Computed values

Q: What does rVV10 give for CdCl2-type cobalt chloride (+0.8% strain applied along the [11-20] axis)?
A: The largest on-site spin moment is 2.505 Bohr magnetons, the strain energy Es is 0.225 meV atom⁻¹ and the uniaxial stress (tension positive) is 0.427 GPa.
When unstrained CoCl2 (rhombohedral, R-3m) is measured, the ordered moment is 3.1 μB (for Co, neutron diffraction).